Relaxed structures from a DFT study of these cases:
- N on O's site with added F near the interface of amorphous HfO2 on amorphous In2O3
- N on O's site near the interface of amorphous HfO2 on amorphous In2O3

They can include metastable forms and reference structures, such as a clean host or a free molecule. Learned potentials proposed many of the starting structures, and made any amorphous part.

A periodic cell (Hf40In52NO157, charge +2, net moment 1 μB), relaxed in r2SCAN:
250
Lattice="11 0 0 0 11 0 0 0 26.2338" pbc="T T T"
Hf 5.261 5.45 0.138
O 10.963 4.461 0.17
Hf 7.723 8.177 0.262
O 5.79 9.483 0.256
O 9.491 7.183 0.351
O 1.058 0.805 0.514
In 9.757 0.186 0.609
O 3.689 6.519 0.643
O 7.655 0.874 0.706
In 1.599 5.657 0.815
O 2.686 3.658 0.978
O 2.678 9.612 1.159
In 0.663 2.83 1.3
In 5.7 0.384 1.387
In 4.323 8.361 1.427
O 3.744 1.253 1.575
O 8.661 9.499 1.633
O 9.844 1.915 1.853
In 7.909 2.882 1.936
In 10.626 8.45 1.937
O 5.524 4.799 1.993
O 6.598 7.619 1.956
In 2.094 0.168 2.445
O 1.174 7.134 2.353
O 6.039 2.151 2.553
In 4.158 3.171 2.588
O 0.729 4.553 2.644
O 8.229 4.743 3.072
O 0.214 10.185 3.138
O 1.244 1.916 3.277
O 5.659 10.297 3.284
In 6.523 6.064 3.358
In 7.476 9.137 3.358
O 4.181 7.728 3.458
In 10.171 5.551 3.586
O 9.525 7.618 3.615
In 10.195 1.433 3.936
In 2.416 6.639 3.932
O 8.19 2.019 3.963
O 3.347 4.667 4.06
In 6.335 1.037 4.54
O 4.252 2.18 4.54
In 1.457 3.659 4.465
O 2.697 10.671 4.535
O 6.878 7.656 4.807
O 8.026 10.487 4.847
O 10.292 3.471 4.869
In 4.329 9.275 4.912
O 0.854 5.719 5.114
In 0.857 9.747 5.111
In 8.119 3.777 5.161
O 6.287 5.139 5.257
O 2.32 8.158 5.474
O 9.055 5.663 5.643
In 8.943 7.716 5.647
In 4.665 3.906 5.691
O 10.688 0.533 5.756
O 6.585 2.606 6.012
In 3.232 1.119 6.083
O 5.103 10.931 6.145
O 1.804 2.773 6.341
O 10.541 8.903 6.526
In 10.703 4.915 6.734
In 6.043 6.718 6.7
In 8.922 10.588 6.707
O 4.709 8.341 6.913
O 4.153 5.519 7.029
In 2.822 7.104 7.197
O 7.825 8.628 7.19
O 4.179 2.694 7.448
In 0.343 1.712 7.501
O 1.967 0.124 7.592
O 9.945 3.225 7.688
O 1.451 5.431 7.933
O 7.477 0.459 8.001
In 6.117 2.028 7.969
In 5.803 9.871 8.032
O 9.523 5.95 8.38
O 10.101 0.144 8.457
In 2.902 4.008 8.47
In 0.522 9.609 8.49
O 7.026 3.649 8.81
O 6.476 6.665 8.769
O 1.867 7.965 8.793
In 8.332 7.67 9.017
O 4.932 0.592 9.089
O 1.592 2.451 9.297
In 9.015 4.002 9.419
In 0.333 6.409 9.462
In 2.812 0.715 9.55
O 10.218 8.357 9.601
O 7.126 9.495 9.711
In 8.526 0.251 9.967
O 3.993 4.821 10.049
In 6.045 5.003 10.009
O 4.419 9.209 10.16
O 1.433 10.315 10.329
O 10.667 4.734 10.544
O 9.486 2.121 10.568
In 2.468 8.591 10.764
In 6.041 8.164 11.029
In 0.472 2.883 11.1
In 5.281 0.078 11.202
O 8.112 7.432 11.209
O 7.769 4.434 11.295
O 0.867 7.074 11.381
O 3.577 1.172 11.458
O 7.156 0.973 11.589
O 5.715 6.238 11.766
In 10.072 8.234 11.757
O 9.279 10.208 11.759
O 2.008 4.207 11.984
In 3.756 5.385 12.167
In 8.329 2.688 12.358
N 3.237 7.592 12.436
O 5.934 9.578 12.584
O 0.958 1.567 12.72
In 7.8 5.98 12.719
In 0.355 5.417 12.766
O 10.25 3.618 13.01
In 2.986 2.34 13.111
O 4.607 3.636 13.107
In 10.683 10.97 13.104
In 7.663 10.481 13.236
O 9.709 6.787 13.321
O 0.407 9.066 13.384
O 3.42 8.369 13.515
O 9.149 1.282 13.836
O 7.147 3.105 14.097
O 4.105 5.852 14.428
O 3.601 0.771 14.473
O 1.646 3.668 14.472
Hf 0.108 2.497 14.627
O 6.928 5.713 14.56
O 8.813 9.164 14.593
In 2.214 10.143 14.629
O 0.896 6.26 14.67
Hf 5.476 4.118 14.846
O 6.892 0.224 15.085
O 0.551 0.41 15.092
Hf 10.555 7.89 15.06
Hf 4.51 7.763 15.196
Hf 7.94 2.021 15.632
Hf 2.428 5.269 15.598
O 6.362 8.171 15.649
O 9.604 3.392 15.652
O 1.332 8.61 15.74
O 3.871 9.564 15.925
O 3.654 3.644 15.986
Hf 4.887 0.478 16.108
O 9.348 6.297 16.247
O 5.924 2.423 16.273
Hf 7.332 6.591 16.438
Hf 8.083 9.856 16.41
O 9.149 0.608 16.524
O 3.375 6.971 16.624
O 0.815 2.302 16.675
O 5.788 5.22 16.707
O 10.055 9.134 16.84
Hf 9.438 4.5 17.32
O 6.181 10.436 17.34
Hf 0.088 0.573 17.365
O 1.717 4.867 17.409
O 8.037 3.023 17.524
O 3.624 0.966 17.552
Hf 2.165 8.326 17.555
Hf 2.573 2.914 17.667
O 7.819 8.169 17.722
O 1.488 10.211 17.932
Hf 6.264 3.831 18.035
O 0.597 7.294 18.217
O 7.73 5.433 18.253
O 4.425 3.228 18.563
O 10.612 4.263 18.84
Hf 9.846 8.46 18.798
O 8.437 10.21 18.75
O 10.094 1.349 19.004
O 1.52 1.483 18.962
Hf 6.522 9.521 19.077
O 3.194 8.875 19.27
O 5.827 7.689 19.444
Hf 2.923 10.983 19.399
Hf 1.198 5.633 19.456
O 2.139 3.707 19.643
O 3.127 6.127 19.617
O 4.982 10.639 19.832
O 9.049 7.042 19.924
Hf 0.246 2.72 20.13
O 6.122 4.352 20.084
O 10.451 9.7 20.243
Hf 7.133 6.267 20.27
Hf 8.915 0.424 20.386
Hf 4.085 3.489 20.52
O 7.188 1.648 20.554
Hf 4.023 7.478 20.623
O 3.643 1.528 20.808
O 0.531 7.226 20.755
O 7.165 10.074 21.014
O 0.3 4.739 21.207
O 1.914 10.557 21.205
O 9.569 2.297 21.295
O 8.43 4.98 21.317
Hf 5.624 0.616 21.521
O 5.486 6.492 21.633
Hf 7.446 3.327 21.806
Hf 0.823 8.93 21.775
O 3.198 4.573 21.945
Hf 9.875 6.387 21.884
O 1.08 2.274 21.975
O 7.791 7.445 21.999
O 5.373 2.703 22.133
O 2.776 7.844 22.155
O 9.298 10.949 22.329
O 9.992 8.374 22.676
O 4.243 10.731 22.684
Hf 2.473 0.899 22.798
Hf 8.016 9.41 22.867
Hf 1.306 4.284 23.03
Hf 10.22 1.579 23.243
O 6.482 4.619 23.241
O 0.464 6.234 23.348
O 6.755 0.172 23.455
O 8.218 2.628 23.469
Hf 6.62 6.623 23.509
Hf 4.433 4.261 23.566
O 6.165 8.659 23.677
O 0.803 0.384 23.787
O 2.95 2.689 23.783
O 10.718 3.451 23.915
O 8.961 6.189 23.934
O 1.144 8.831 23.872
Hf 2.625 7.17 24.147
O 4.669 6.237 24.221
O 2.538 5.109 24.42
Hf 5.02 10.179 24.522
Hf 10.436 7.742 24.749
O 3.129 0.304 24.822
O 8.569 8.936 24.799
O 9.312 0.959 24.97
O 3.521 8.796 24.985
Hf 7.381 1.653 25.055
In 9.347 4.525 25.157
O 5.44 1.032 25.509
O 4.906 3.721 25.477
Hf 1.753 10.005 25.552
O 6.804 6.534 25.66
O 1.234 7.225 25.696
In 3.452 2.131 25.852
O 7.819 3.466 26.093
O 10.864 9.45 26.226

A periodic cell (Hf40In52NO157, charge +2, net moment 1 μB), relaxed in r2SCAN:
250
Lattice="11 0 0 0 11 0 0 0 26.2338" pbc="T T T"
Hf 5.263 5.452 0.135
O 10.957 4.462 0.175
Hf 7.723 8.179 0.257
O 5.792 9.484 0.259
O 9.492 7.186 0.353
O 1.057 0.805 0.52
In 9.757 0.187 0.609
O 3.688 6.517 0.645
O 7.655 0.878 0.708
In 1.596 5.655 0.809
O 2.682 3.657 0.979
O 2.676 9.611 1.165
In 0.66 2.83 1.302
In 5.7 0.385 1.387
In 4.322 8.361 1.421
O 3.743 1.253 1.577
O 8.659 9.501 1.633
O 9.843 1.914 1.858
In 7.907 2.88 1.935
In 10.62 8.45 1.936
O 5.522 4.795 1.99
O 6.601 7.618 1.958
In 2.091 0.168 2.447
O 1.159 7.125 2.355
O 6.037 2.15 2.559
In 4.154 3.17 2.588
O 0.724 4.548 2.65
O 8.229 4.74 3.073
O 0.21 10.184 3.141
O 1.241 1.913 3.285
O 5.656 10.292 3.282
In 6.521 6.06 3.353
In 7.475 9.132 3.357
O 4.175 7.721 3.453
In 10.168 5.556 3.585
O 9.515 7.623 3.621
In 10.194 1.431 3.938
In 2.411 6.63 3.926
O 8.188 2.014 3.966
O 3.341 4.659 4.06
In 6.331 1.035 4.537
O 4.24 2.169 4.541
In 1.451 3.656 4.471
O 2.689 10.666 4.543
O 6.867 7.651 4.814
O 10.286 3.468 4.88
In 4.32 9.269 4.902
O 8.02 10.48 4.851
O 0.849 5.717 5.117
In 0.848 9.737 5.111
In 8.111 3.772 5.16
O 6.274 5.126 5.246
O 2.311 8.15 5.467
O 9.044 5.664 5.642
In 4.659 3.89 5.69
In 8.926 7.716 5.655
O 10.691 0.533 5.76
O 6.578 2.597 6.02
In 3.222 1.108 6.09
O 5.103 10.925 6.131
O 1.801 2.775 6.355
O 10.529 8.901 6.529
In 10.688 4.909 6.731
In 6.013 6.7 6.683
In 8.929 10.596 6.704
O 4.696 8.337 6.909
O 4.13 5.509 7.018
In 2.801 7.1 7.195
O 7.814 8.652 7.198
In 0.339 1.709 7.514
O 4.172 2.676 7.45
O 1.956 0.117 7.608
O 9.944 3.224 7.7
O 1.435 5.426 7.934
O 7.478 0.461 8.003
In 6.099 2.014 7.98
In 5.841 9.871 7.971
O 9.498 5.948 8.38
O 10.088 0.143 8.464
In 2.88 3.99 8.454
In 0.5 9.606 8.502
O 6.456 6.648 8.742
O 7.015 3.635 8.81
O 1.842 7.967 8.787
In 8.292 7.665 9.021
O 4.916 0.536 9.083
O 1.585 2.439 9.306
In 9 4.002 9.422
In 0.312 6.408 9.452
In 2.796 0.686 9.572
O 10.184 8.346 9.606
O 7.056 9.485 9.712
In 8.506 0.26 9.972
O 3.981 4.786 10.038
In 6.027 5 9.99
O 4.309 9.192 10.304
O 1.386 10.313 10.363
O 9.477 2.131 10.563
O 10.646 4.751 10.556
In 2.386 8.564 10.805
In 0.467 2.898 11.099
In 5.994 8.174 11.061
In 5.269 0.073 11.216
O 8.055 7.425 11.208
O 7.737 4.435 11.296
O 0.888 7.088 11.362
O 3.581 1.194 11.454
O 7.144 0.985 11.584
O 5.649 6.237 11.748
O 9.262 10.214 11.742
In 10.02 8.218 11.752
O 1.994 4.262 11.985
In 3.769 5.328 12.163
In 8.327 2.689 12.36
O 3.213 7.688 12.532
O 5.95 9.595 12.604
O 0.974 1.57 12.687
In 7.768 5.969 12.724
In 0.334 5.42 12.77
O 10.255 3.601 13.001
In 2.994 2.312 13.142
O 4.619 3.601 13.111
In 10.715 10.956 13.059
O 9.68 6.751 13.295
O 0.312 9.009 13.343
In 7.678 10.497 13.251
N 3.446 8.498 13.554
O 9.158 1.267 13.821
O 7.171 3.142 14.113
O 4.064 5.853 14.371
O 3.66 0.792 14.507
O 1.651 3.642 14.456
Hf 0.113 2.466 14.616
O 6.861 5.764 14.551
O 8.8 9.154 14.602
In 2.286 10.121 14.562
O 0.873 6.256 14.667
Hf 5.467 4.118 14.854
O 0.598 0.387 15.031
Hf 10.553 7.911 15.045
O 6.898 0.236 15.099
Hf 4.541 7.741 15.227
Hf 7.943 2.025 15.638
Hf 2.407 5.266 15.584
O 9.627 3.379 15.654
O 6.391 8.213 15.683
O 1.319 8.637 15.715
O 3.657 3.659 15.982
O 3.877 9.535 16.02
Hf 4.895 0.46 16.136
O 9.338 6.289 16.23
O 5.929 2.435 16.28
Hf 7.341 6.608 16.448
Hf 8.09 9.853 16.421
O 9.168 0.611 16.511
O 3.351 6.935 16.609
O 0.837 2.268 16.654
O 5.787 5.239 16.705
O 10.062 9.14 16.846
Hf 9.447 4.502 17.311
Hf 0.09 0.567 17.368
O 1.697 4.849 17.395
O 6.218 10.458 17.37
O 8.043 3.031 17.521
Hf 2.19 8.357 17.509
O 3.636 0.972 17.575
Hf 2.577 2.911 17.666
O 7.841 8.168 17.742
O 1.483 10.215 17.949
Hf 6.268 3.842 18.03
O 0.628 7.304 18.198
O 7.735 5.438 18.252
O 4.427 3.248 18.555
O 10.612 4.268 18.84
Hf 9.881 8.461 18.807
O 8.461 10.21 18.76
O 10.101 1.355 19.002
O 1.525 1.488 18.965
Hf 6.544 9.519 19.091
O 3.193 8.868 19.263
Hf 1.209 5.642 19.437
O 5.833 7.687 19.439
Hf 2.928 10.981 19.403
O 2.142 3.71 19.637
O 3.145 6.104 19.628
O 4.986 10.622 19.846
O 9.06 7.046 19.926
Hf 0.252 2.727 20.128
O 6.13 4.354 20.083
Hf 7.142 6.27 20.268
O 10.467 9.711 20.254
Hf 8.926 0.428 20.39
Hf 4.089 3.5 20.515
O 7.195 1.649 20.557
Hf 4.026 7.479 20.613
O 0.532 7.239 20.735
O 3.655 1.534 20.801
O 7.177 10.08 21.02
O 0.31 4.751 21.2
O 1.924 10.561 21.212
O 9.576 2.303 21.296
O 8.435 4.985 21.319
Hf 5.627 0.622 21.52
O 5.492 6.497 21.631
Hf 7.45 3.331 21.806
Hf 0.833 8.932 21.773
O 3.202 4.572 21.948
Hf 9.884 6.392 21.877
O 1.086 2.28 21.976
O 7.796 7.452 21.997
O 5.378 2.71 22.132
O 2.781 7.845 22.152
O 9.304 10.955 22.336
O 9.999 8.378 22.675
O 4.249 10.742 22.69
Hf 2.477 0.904 22.801
Hf 8.024 9.414 22.87
Hf 1.311 4.291 23.025
Hf 10.226 1.587 23.245
O 6.488 4.622 23.245
O 0.478 6.246 23.339
O 6.76 0.177 23.46
O 8.223 2.634 23.471
Hf 6.622 6.628 23.503
Hf 4.438 4.261 23.564
O 6.172 8.663 23.682
O 0.808 0.393 23.793
O 2.957 2.691 23.786
O 10.722 3.462 23.912
O 8.971 6.195 23.933
O 1.15 8.837 23.873
Hf 2.628 7.172 24.143
O 4.671 6.239 24.219
O 2.539 5.111 24.422
Hf 5.024 10.183 24.523
Hf 10.44 7.745 24.747
O 3.131 0.305 24.828
O 8.577 8.942 24.802
O 9.317 0.969 24.974
O 3.525 8.797 24.989
Hf 7.384 1.655 25.054
In 9.345 4.527 25.155
O 5.442 1.035 25.512
O 4.907 3.723 25.478
Hf 1.755 10.006 25.553
O 6.807 6.537 25.658
O 1.236 7.226 25.695
In 3.453 2.134 25.853
O 7.818 3.469 26.094
O 10.866 9.452 26.228

A periodic cell (Hf40In52NO157, charge +4, net moment 1 μB), relaxed in r2SCAN:
250
Lattice="11 0 0 0 11 0 0 0 26.2338" pbc="T T T"
Hf 5.258 5.437 0.116
O 10.927 4.451 0.217
Hf 7.731 8.164 0.243
O 9.477 7.153 0.286
O 5.752 9.485 0.284
In 9.748 0.183 0.604
O 1.019 0.804 0.55
O 3.666 6.495 0.585
O 7.635 0.894 0.739
In 1.585 5.648 0.781
O 2.668 3.652 0.966
O 2.639 9.64 1.144
In 0.646 2.82 1.336
In 4.238 8.345 1.344
In 5.684 0.388 1.395
O 3.738 1.261 1.606
O 8.696 9.498 1.6
O 9.841 1.882 1.915
In 7.928 2.825 1.948
In 10.653 8.423 1.927
O 5.498 4.844 1.989
O 6.674 7.614 1.963
O 1.24 7.136 2.308
In 2.096 0.161 2.475
O 6.023 2.212 2.553
In 4.128 3.219 2.568
O 0.763 4.529 2.672
O 8.219 4.64 3.119
O 0.275 10.138 3.2
O 1.239 1.889 3.333
In 6.564 6.068 3.347
In 7.506 9.148 3.31
O 5.773 10.366 3.344
O 4.165 7.776 3.394
O 9.541 7.474 3.502
In 10.177 5.48 3.594
In 2.423 6.633 3.923
In 10.217 1.325 3.973
O 8.18 1.79 4.071
O 3.342 4.676 4.073
In 6.177 1.181 4.485
O 4.199 2.206 4.54
In 1.455 3.636 4.508
O 2.741 10.658 4.612
O 6.836 7.706 4.818
O 8.689 9.907 4.844
O 10.265 3.437 4.884
In 4.389 9.251 4.892
O 0.863 5.688 5.125
In 8.152 3.75 5.159
O 6.311 5.163 5.237
In 0.903 9.694 5.171
In 8.98 7.83 5.536
O 2.385 8.116 5.497
In 4.677 3.954 5.668
O 9.041 5.731 5.698
O 10.802 0.538 5.849
O 6.569 2.673 5.979
In 3.262 1.101 6.133
O 5.208 10.953 6.086
O 1.844 2.788 6.418
In 6.089 6.731 6.675
O 10.678 8.847 6.689
In 10.712 4.995 6.768
In 9.091 10.561 6.763
O 4.781 8.383 6.934
O 4.214 5.549 7.046
In 2.889 7.141 7.257
O 7.895 8.653 7.299
O 4.238 2.672 7.392
In 0.391 1.702 7.579
O 2.04 0.083 7.746
O 10.068 3.275 7.773
O 7.613 0.514 7.943
In 6.183 2.057 7.922
In 5.993 9.928 7.876
O 1.509 5.468 7.958
In 2.876 3.927 8.344
O 9.671 5.926 8.467
O 10.213 0.066 8.589
In 0.621 9.527 8.613
O 7.082 3.718 8.702
O 6.49 6.724 8.811
O 2.013 7.987 8.932
O 4.987 0.586 8.979
In 8.496 7.558 8.97
O 1.616 2.4 9.322
In 9.037 4.077 9.436
In 2.867 0.685 9.642
In 0.627 6.371 9.644
O 10.391 8.174 9.83
O 7.029 9.691 9.805
In 5.979 4.937 9.931
In 8.594 0.302 9.982
O 3.976 4.576 9.978
O 4.375 9.264 10.281
O 9.446 2.209 10.514
O 1.477 10.227 10.622
O 10.67 4.894 10.726
In 5.983 8.03 10.695
In 5.468 0.075 11.001
In 0.438 2.913 11.044
In 2.642 8.526 11.047
O 7.963 7.393 11.117
O 7.679 4.429 11.246
O 3.723 1.043 11.498
O 1.921 6.674 11.471
O 5.507 6.242 11.634
O 7.23 0.938 11.659
O 9.416 10.272 11.749
In 9.755 8.17 11.838
O 1.967 4.027 12.027
In 3.604 5.299 12.011
In 8.286 2.726 12.366
O 1.019 1.575 12.54
In 0.408 10.634 12.506
O 6.042 9.463 12.579
In 7.634 5.932 12.692
In 0.311 5.251 12.894
O 10.197 3.491 12.963
In 2.987 2.298 13.091
O 4.575 3.639 13.054
O 3.985 8.648 13.072
O 0.303 8.654 13.141
O 9.597 6.594 13.22
In 7.964 10.623 13.319
N 4.984 9.497 13.454
O 9.042 1.382 13.885
O 7.131 3.264 14.118
O 3.863 5.927 14.231
O 0.367 0.17 14.548
Hf 10.974 2.239 14.513
O 1.454 3.591 14.503
O 6.723 5.838 14.496
O 3.57 0.928 14.641
O 8.757 9.082 14.647
O 0.773 6.242 14.684
Hf 5.38 4.175 14.798
Hf 10.592 7.913 14.996
O 6.896 0.24 15.075
Hf 4.315 7.868 15.083
Hf 2.317 5.196 15.536
Hf 7.91 2.101 15.617
In 2.061 10.741 15.585
O 9.7 3.327 15.716
O 6.104 8.147 15.732
O 1.329 8.659 15.65
O 3.593 3.656 15.934
Hf 4.957 0.513 16.113
O 3.783 9.576 16.09
O 5.875 2.438 16.246
O 9.25 6.337 16.18
Hf 7.219 6.648 16.41
Hf 8.096 9.922 16.448
O 9.125 0.686 16.531
O 0.938 1.726 16.5
O 3.255 6.91 16.525
O 5.702 5.234 16.656
O 10.109 9.348 16.949
Hf 9.395 4.563 17.262
O 1.56 4.722 17.33
O 6.233 10.506 17.374
O 3.602 0.958 17.549
O 7.97 3.119 17.471
Hf 2.161 8.268 17.506
Hf 2.498 2.843 17.617
Hf 10.853 0.434 17.664
O 7.824 8.227 17.663
O 1.57 10.247 17.756
Hf 6.183 3.878 17.999
O 0.542 7.25 18.101
O 7.627 5.503 18.222
O 4.327 3.25 18.5
O 10.514 4.288 18.827
Hf 9.87 8.434 18.814
O 8.44 10.243 18.798
O 1.377 1.435 19.005
O 9.919 1.497 19.064
Hf 6.513 9.53 19.087
O 3.054 8.869 19.28
Hf 1.129 5.613 19.393
O 5.764 7.707 19.395
Hf 2.882 10.972 19.399
O 3.056 6.137 19.509
O 2.064 3.683 19.596
O 4.925 10.594 19.833
O 8.941 7.095 19.923
O 6.033 4.365 20.047
O 10.584 9.787 20.075
Hf 0.165 2.77 20.168
Hf 7.059 6.275 20.241
Hf 8.789 0.502 20.441
Hf 4.021 3.494 20.476
O 7.109 1.687 20.558
O 0.425 7.251 20.631
Hf 3.959 7.457 20.568
O 3.61 1.527 20.761
O 7.116 10.116 21.02
O 0.255 4.759 21.177
O 1.901 10.571 21.231
O 8.358 5.007 21.291
O 9.49 2.353 21.352
Hf 5.547 0.63 21.518
O 5.425 6.513 21.602
Hf 0.824 8.919 21.724
Hf 7.386 3.359 21.828
O 3.142 4.589 21.901
Hf 9.807 6.413 21.854
O 1.019 2.291 21.987
O 7.729 7.481 21.996
O 5.303 2.727 22.116
O 2.708 7.829 22.099
O 9.285 10.96 22.314
O 9.967 8.405 22.605
O 4.196 10.757 22.7
Hf 2.414 0.918 22.818
Hf 7.976 9.43 22.875
Hf 1.256 4.31 23.015
O 6.431 4.642 23.227
Hf 10.169 1.618 23.273
O 0.439 6.278 23.284
O 6.712 0.196 23.456
O 8.156 2.648 23.489
Hf 4.377 4.273 23.533
Hf 6.566 6.647 23.488
O 6.137 8.682 23.699
O 0.762 0.434 23.838
O 2.908 2.71 23.772
O 1.124 8.866 23.835
O 10.667 3.499 23.922
O 8.938 6.21 23.9
Hf 2.596 7.186 24.123
O 4.622 6.255 24.187
O 2.492 5.125 24.396
Hf 4.993 10.202 24.528
Hf 10.419 7.764 24.703
O 3.102 0.33 24.833
O 8.569 8.96 24.781
O 9.264 0.974 24.984
O 3.488 8.81 24.985
Hf 7.345 1.686 25.076
In 9.32 4.593 25.198
O 4.886 3.721 25.443
O 5.418 1.038 25.533
Hf 1.715 10.03 25.537
O 6.777 6.546 25.634
O 1.202 7.217 25.655
In 3.438 2.143 25.851
O 7.804 3.488 26.119
O 10.851 9.438 26.219

A periodic cell (Hf40In52NO157, charge +2, net moment 1 μB), relaxed in r2SCAN:
250
Lattice="11 0 0 0 11 0 0 0 26.2338" pbc="T T T"
O 10.863 9.431 -0.002
Hf 5.264 5.426 0.127
O 10.964 4.436 0.205
O 9.487 7.155 0.321
Hf 7.731 8.165 0.258
O 5.779 9.473 0.276
O 1.059 0.771 0.547
In 9.757 0.173 0.599
O 3.691 6.492 0.647
O 7.658 0.865 0.715
In 1.607 5.638 0.806
O 2.704 3.634 0.976
O 2.671 9.582 1.175
In 0.682 2.798 1.33
In 5.712 0.365 1.417
In 4.322 8.335 1.423
O 3.752 1.227 1.598
O 8.691 9.478 1.631
O 9.869 1.87 1.877
In 7.942 2.845 1.945
In 10.655 8.431 1.944
O 5.548 4.779 1.976
O 6.643 7.601 1.965
O 1.18 7.085 2.373
In 2.118 0.131 2.482
O 6.065 2.138 2.571
In 4.181 3.142 2.6
O 0.781 4.502 2.668
O 8.293 4.702 3.066
O 0.257 10.131 3.201
O 1.262 1.865 3.316
In 6.596 6.022 3.329
O 5.719 10.274 3.315
In 7.527 9.107 3.368
O 4.196 7.71 3.45
In 10.226 5.514 3.592
O 9.548 7.575 3.605
In 2.456 6.586 3.948
In 10.22 1.35 3.966
O 8.226 1.97 3.968
O 3.376 4.607 4.07
In 1.486 3.601 4.505
In 6.386 0.998 4.559
O 4.282 2.114 4.551
O 2.746 10.621 4.588
O 6.917 7.617 4.815
O 8.161 10.43 4.849
O 10.331 3.405 4.901
In 4.388 9.222 4.934
O 0.888 5.671 5.12
In 8.176 3.734 5.167
O 6.343 5.072 5.2
In 0.925 9.677 5.17
O 2.392 8.089 5.511
In 9.004 7.693 5.639
In 4.74 3.837 5.677
O 9.096 5.634 5.659
O 10.77 0.488 5.811
O 6.647 2.557 6.024
In 3.307 1.048 6.131
O 5.191 10.872 6.156
O 1.87 2.735 6.408
In 6.083 6.647 6.644
O 10.627 8.828 6.593
In 9.027 10.528 6.741
In 10.755 4.923 6.769
O 4.789 8.307 6.942
O 4.209 5.476 6.973
O 7.936 8.628 7.197
In 2.913 7.085 7.265
O 4.264 2.595 7.421
In 0.396 1.643 7.556
O 2.056 0.032 7.706
O 10.069 3.223 7.753
O 1.527 5.417 7.947
O 7.586 0.441 8.008
In 6.201 1.998 8.005
In 5.933 9.838 8.028
In 2.888 3.869 8.34
O 9.67 5.943 8.407
O 10.209 0.025 8.537
In 0.625 9.508 8.638
O 7.066 3.71 8.693
O 6.572 6.624 8.671
O 2.008 7.951 8.903
In 8.434 7.595 8.978
O 5.047 0.531 9.131
O 1.626 2.339 9.293
In 9.024 4.061 9.399
In 2.908 0.633 9.627
In 0.582 6.349 9.604
O 7.264 9.417 9.706
O 10.373 8.161 9.813
O 3.999 4.599 9.923
In 6.002 5.017 9.908
In 8.59 0.239 9.987
O 4.479 9.229 10.271
O 9.468 2.176 10.464
O 1.518 10.183 10.56
O 10.653 4.827 10.658
In 0.432 2.853 11.013
In 2.71 8.459 11.045
O 7.993 7.239 11.143
In 6.107 8.194 11.083
O 7.66 4.382 11.221
In 5.361 0.085 11.312
O 1.823 6.6 11.408
O 3.663 1.175 11.489
O 7.23 0.978 11.553
O 5.465 6.282 11.617
In 9.714 8.177 11.815
O 9.468 10.288 11.763
In 3.588 5.292 11.935
O 1.973 3.984 11.957
In 8.3 2.673 12.31
In 0.535 10.573 12.542
O 0.979 1.565 12.579
O 6.194 9.617 12.624
In 7.722 5.799 12.722
In 0.352 5.254 12.817
O 10.185 3.511 12.937
O 4.565 3.688 13.044
In 2.953 2.358 13.116
O 9.623 6.562 13.218
O 0.187 8.629 13.171
N 3.278 8.772 13.169
O 2.627 9.938 13.327
In 7.934 10.588 13.313
O 9.016 1.387 13.883
O 7.134 3.309 14.071
O 3.869 5.965 14.196
Hf 10.967 2.282 14.496
O 1.475 3.634 14.457
O 6.737 5.861 14.481
O 0.777 6.224 14.648
O 0.329 0.231 14.65
O 3.644 1.104 14.709
O 8.76 9.088 14.731
Hf 5.384 4.216 14.772
Hf 4.295 7.91 14.976
Hf 10.55 7.862 14.953
O 6.901 0.304 15.123
In 2.14 10.66 15.351
Hf 2.331 5.249 15.513
Hf 7.909 2.155 15.589
O 6.103 8.205 15.618
O 9.682 3.403 15.68
O 1.247 8.649 15.671
O 3.598 3.717 15.934
O 3.865 9.654 15.992
Hf 4.972 0.583 16.145
O 5.892 2.53 16.244
O 9.238 6.377 16.164
Hf 7.198 6.728 16.366
O 9.124 0.773 16.549
O 0.933 1.917 16.505
O 3.256 7.003 16.464
Hf 8.116 10 16.471
O 5.7 5.311 16.638
O 10.124 9.479 17.046
Hf 9.391 4.607 17.249
O 1.603 4.814 17.338
O 6.235 10.535 17.409
O 7.981 3.17 17.472
Hf 2.116 8.308 17.472
Hf 10.93 0.51 17.553
O 3.669 1.031 17.623
Hf 2.513 2.895 17.592
O 7.818 8.273 17.651
O 1.64 10.309 17.681
Hf 6.193 3.949 17.973
O 0.528 7.293 18.141
O 7.626 5.559 18.215
O 4.34 3.349 18.495
O 10.531 4.298 18.807
Hf 9.856 8.496 18.837
O 8.415 10.254 18.842
O 1.405 1.451 18.989
O 9.969 1.454 19.059
Hf 6.511 9.536 19.093
O 3.042 8.879 19.256
Hf 1.14 5.635 19.393
O 5.771 7.703 19.388
Hf 2.898 10.994 19.362
O 2.07 3.7 19.59
O 3.071 6.137 19.552
O 8.957 7.11 19.932
O 4.92 10.572 19.866
Hf 0.181 2.772 20.14
O 6.069 4.377 20.058
Hf 7.074 6.287 20.243
O 10.552 9.78 20.171
Hf 8.822 0.498 20.442
Hf 4.035 3.512 20.466
O 7.128 1.681 20.569
Hf 3.967 7.493 20.56
O 3.637 1.545 20.746
O 0.452 7.259 20.674
O 7.113 10.111 21.049
O 0.263 4.769 21.175
O 1.921 10.578 21.225
O 9.51 2.361 21.339
O 8.381 5.016 21.297
Hf 5.561 0.634 21.518
O 5.433 6.544 21.608
Hf 0.833 8.937 21.747
Hf 7.401 3.365 21.816
O 3.154 4.585 21.908
Hf 9.825 6.424 21.86
O 1.039 2.301 21.974
O 7.75 7.48 22.014
O 5.321 2.735 22.119
O 2.732 7.846 22.114
O 9.28 10.971 22.335
O 9.978 8.409 22.641
O 4.214 10.773 22.713
Hf 2.424 0.917 22.81
Hf 7.987 9.434 22.885
Hf 1.271 4.312 23.005
O 6.444 4.652 23.219
Hf 10.185 1.623 23.262
O 0.46 6.278 23.3
O 6.73 0.193 23.483
O 8.164 2.648 23.482
Hf 4.392 4.267 23.533
Hf 6.569 6.651 23.494
O 6.146 8.683 23.705
O 0.77 0.428 23.811
O 2.928 2.7 23.777
O 10.682 3.502 23.913
O 8.963 6.209 23.923
O 1.135 8.859 23.861
Hf 2.605 7.181 24.122
O 4.629 6.252 24.199
O 2.506 5.118 24.398
Hf 5.004 10.2 24.539
Hf 10.431 7.757 24.725
O 3.106 0.315 24.842
O 8.574 8.955 24.804
O 9.293 0.988 24.981
O 3.506 8.799 24.982
Hf 7.36 1.672 25.071
In 9.343 4.578 25.202
O 4.906 3.716 25.437
O 5.427 1.034 25.546
O 6.783 6.54 25.644
Hf 1.75 10.001 25.57
O 1.224 7.212 25.68
In 3.462 2.13 25.857
O 7.821 3.481 26.114
